First-principles data

Task: estimate the r2SCAN meta-GGA result for ScWC₂ in I4₁/amd.
Answer: bulk elastic modulus 278 GPa